DFT results

monoclinic ZrO2 [P21/c], C on O's site next to Ge on Zr's site, in its lowest form at each charge by r²SCAN (remark: not checked against measurements) → lowest principal value of the elastic dipole (positive if it expands the crystal) (charge -2, Fermi level at the valence band top) -5.1 eV, middle principal value of the elastic dipole (positive if it expands the crystal) (charge -2, Fermi level at the valence band top) 8.1 eV, highest principal value of the elastic dipole (positive if it expands the crystal) (charge -2, Fermi level at the valence band top) 18.0 eV
4H-CSi, magnesium-on-silicon substitution complexed with a beryllium-on-silicon substitution, lowest-energy structure taken separately for each charge by HSE (remark: the spin is unsure; not checked against measurements) → lowest principal value of the elastic dipole (positive if it expands the crystal) (charge -2, Fermi level at the valence band top) -8.0 eV, middle principal value of the elastic dipole (positive if it expands the crystal) (charge -2, Fermi level at the valence band top) 12.5 eV, highest principal value of the elastic dipole (positive if it expands the crystal) (charge -2, Fermi level at the valence band top) 20.2 eV
alpha-quartz O₂Si [P3₂21, trigonal], silicon-site vacancy complexed with a hafnium-on-silicon substitution, lowest-energy structure taken separately for each charge by r²SCAN (remark: depends on the cell's size; not checked against measurements) → lowest principal value of the elastic dipole (positive if it expands the crystal) (charge 0) -6.7 eV, middle principal value of the elastic dipole (positive if it expands the crystal) (charge 0) 3.5 eV, highest principal value of the elastic dipole (positive if it expands the crystal) (charge 0) 4.5 eV
wurtzite GaN [P6₃mc, hexagonal], lithium interstitial defect complexed with a lithium-on-gallium substitution, lowest-energy structure taken separately for each charge by DD-r²SCAN (remark: not checked against measurements) → lowest principal value of the elastic dipole (positive if it expands the crystal) (charge +1, Fermi level at the valence band top) 5.6 eV, middle principal value of the elastic dipole (positive if it expands the crystal) (charge +1, Fermi level at the valence band top) 11.1 eV, highest principal value of the elastic dipole (positive if it expands the crystal) (charge +1, Fermi level at the valence band top) 11.6 eV
m-HfO₂, niobium-on-hafnium substitution, lowest-energy structure taken separately for each charge by DD-r²SCAN (remark: not checked against measurements) → lowest principal value of the elastic dipole (positive if it expands the crystal) (charge +1, Fermi level at the valence band top) -8.8 eV, middle principal value of the elastic dipole (positive if it expands the crystal) (charge +1, Fermi level at the valence band top) -4.5 eV, highest principal value of the elastic dipole (positive if it expands the crystal) (charge +1, Fermi level at the valence band top) -3.0 eV
cubic C [Fd-3m, cubic], substitutional oxygen atom complexed with a substitutional beryllium atom, lowest-energy structure taken separately for each charge by DD-r²SCAN → lowest principal value of the elastic dipole (positive if it expands the crystal) (charge 0) 7.4 eV, middle principal value of the elastic dipole (positive if it expands the crystal) (charge 0) 14.3 eV, highest principal value of the elastic dipole (positive if it expands the crystal) (charge 0) 14.3 eV
cubic O₃Y₂ [Ia-3, cubic], oxygen-site vacancy complexed with a sulfur-on-oxygen substitution, at the lowest point of the migration energy curve by r²SCAN (remark: a rival form or path lies close; not checked against measurements) → lowest principal value of the elastic dipole (positive if it expands the crystal) (charge +2, Fermi level at the valence band top) 1.7 eV, middle principal value of the elastic dipole (positive if it expands the crystal) (charge +2, Fermi level at the valence band top) 11.6 eV, highest principal value of the elastic dipole (positive if it expands the crystal) (charge +2, Fermi level at the valence band top) 17.1 eV